DFT results

Bi2OS2 in P4/nmm, P substitutional on S (1-fold site), dopant: P, 5% by HSE06+D3(BJ) → computed energy separation between the highest filled and lowest empty states 0.573 eV, net spin magnetic moment per cell 1 μB, maximum site-projected spin moment 0.488 μB
KCu3Se2 in C2/m, Ni substituting for Cu (9-fold site), 1 in 18 by HSE06 hybrid DFT → computed largest spacing between adjacent energy levels near the Fermi level 1.038 eV, computed energy separation between the highest filled and lowest empty states 1.038 eV, net spin magnetic moment per cell 1 μB, maximum site-projected spin moment 0.903 μB
WIr3ZrHf in R3m by DFT (PBEsol) → density of states within about 0.4 eV of the Fermi energy 0.759 states/eV per atom, modulus of rigidity (Hill average) 122.8 GPa, Hill-averaged Young's modulus 318.6 GPa, highest Γ-point phonon frequency of the simulation cell 251.4 cm^-1, Poisson's ratio (Voigt–Reuss–Hill average) 0.298, polycrystalline longitudinal sound velocity 5.009 km s⁻¹
Zn4Rh5Mg in P4/mmm, (110) surface, 4.2 Å thick film by DFT (PBEsol) → E_vac − EF 4.65 eV
Zr3HfN2 in Amm2, (010) surface, 15.2 Å thick film by DFT (PBEsol) → γ_surf 2.30 J/m2
MoNa2F6 in P-31m, neutral F self-interstitial, supercell size: 27 atoms, reference: pure elements by DFT (PBEsol) → E_form -2.54 eV
AlV3 in Cmmm, (010) surface, 4.2 Å thick film by WC → E_vac − EF 4.70 eV
Mg4Co3IrSn4 in I-42m by vdW-DF-cx+SOC → net magnetization 0.04 μB per atom